Computed values

Compound & Case & Method & Remark & ¹⁷O quadrupolar coupling constant C_Q [MHz] & EFG asymmetry parameter η \\
\hline
a-InGaZnO$_{4}$ (cooling rate 3 K/ps) & O atom (bonded to 2 In and 1 Ga; 3.78 Å from the defect) at interstitial H (charge -1; as H on metal; nearest metals Ga at 1.7 Å, Zn at 1.8 Å, Ga at 2.5 Å, In at 2.9 Å and In at 3.2 Å) & DFT-r2SCAN & such values missed their lab check; a learned potential made the glass; usually not the lowest form at this charge & 5.36 & 0.18 \\